Calculated properties

gaseous Ru(C13H19)2 (C13H19 has SMILES C=C(C)[CH-]C1=CCC2CC1C2(C)C), from the crystal with space group P21, 2 formula units per primitive cell, hypothetical packing copied from the Fe analogue by rev-vdW-DF2 => dipole moment μ 0.55 D, average ruthenium–carbon bond length 2.218 Å
gaseous Ba(OiPr)2 by PBE0-D3(BJ) => electric dipole moment 5.69 D, HOMO energy, E_HOMO -6.20 eV, theoretical E_gap (HOMO-LUMO) 5.06 eV, ZPE 506.6 kJ mol⁻¹, standard-state entropy at 298 K 505 J/(mol K), harmonic ν̃ of the most intense IR band 1192 cm^-1